Formula; Symmetry; System; Theory; Remark; ΔEf [eV]
Zr6RuTe2; P31m; neutral Ru-on-Zr antisite (14-fold site), 27-atom cell, from the pure elements; DFT (r2SCAN); -; 1.60
barium metatitanate; No. 6; neutral O-site vacancy (next to 1 Ti), 30-atom simulation cell, with respect to the elemental phases; WC; doubtful: it includes the strain energy of another functional's geometry; 5.46
BaSrCa2Pt; P4/mmm; neutral Ca-on-Ba antisite, 30-atom cell, from the pure elements; DFT (r2SCAN); -; -0.04
Ti5Nb2C6N; No. 1; neutral Ti-site vacancy (site 5 of 5), 28-atom simulation cell, with respect to the elemental phases; optB86b-vdW; doubtful: it includes the strain energy of another functional's geometry; 7.03
Cs3ClBr2; No. 164; neutral antisite Br on the Cl sublattice, 24-atom simulation cell, with respect to the elemental phases; DFT (PBEsol); -; 0.26
Sc4Au3Ge; No. 166; neutral Au-site vacancy (next to 3 Au, 3 Ge and 8 Sc), 32-atom simulation cell, with respect to the elemental phases; r2SCAN+SOC; doubtful: it includes the strain energy of another functional's geometry; 1.61
Sc4PdGa3; Pmm2; neutral Sc vacancy (next to 3 Ga and 4 Pd), 32-atom cell, from the pure elements; hybrid DFT (HSE06); doubtful: it includes the strain energy of another functional's geometry; 3.30
ScHf3Zn8; No. 156; neutral Zn-site vacancy (site 4 of 4), 36-atom simulation cell, with respect to the elemental phases; r2SCAN+SOC; doubtful: it includes the strain energy of another functional's geometry; 2.00
Cu6TaVTe8; No. 115; neutral Cu-site vacancy (site 1 of 3), 32-atom simulation cell, with respect to the elemental phases; r2SCAN+D3(BJ)-ATM; -; 1.01
SnGeSi2O8; No. 3; neutral Si-site vacancy (site 2 of 2), 24-atom simulation cell, with respect to the elemental phases; DFT (PBEsol); -; 13.80
Cd3Zn2SSe4; Cm; neutral Zn vacancy (site 1 of 2), 30-atom cell, from the pure elements; DFT (PBEsol); -; 3.23
InGaAsSb; No. 25; neutral As interstitial, 24-atom simulation cell, with respect to the elemental phases; r2SCAN+D3(BJ)-ATM; -; 2.65
TaW3Se5Te3; No. 156; neutral Se-site vacancy (site 2 of 5), 48-atom simulation cell, with respect to the elemental phases; MACE-MPA-0 (machine-learned potential); doubtful: it includes the strain energy of another functional's geometry; 2.82
CaPdCd; No. 62; neutral antisite Pd on the Cd sublattice, 24-atom simulation cell, with respect to the elemental phases; DFT (r2SCAN); -; 0.08
Pt9Pd2Sb; No. 123; neutral Pt-site vacancy (site 2 of 4), 24-atom simulation cell, with respect to the elemental phases; DFT (PBEsol); -; 1.11
BiTeO4; No. 9; neutral antisite Bi on the Te sublattice (6-fold site), 24-atom simulation cell, with respect to the elemental phases; mBEEF; doubtful: it includes the strain energy of another functional's geometry; 2.87